DFT results

MgMnRu₂ (space group R3̄m, rhombohedral), +3% biaxial strain in the (0001) plane, other dimensions held by DFT-r2SCAN => magnetic moment 0.0 μB per atom
Mo₁₅Sn₂Se₁₉ (space group R3̄c, rhombohedral), -3% biaxial strain in the (0001) plane, other dimensions held by CAM-B3LYP => calculated band gap Eg 2.4 eV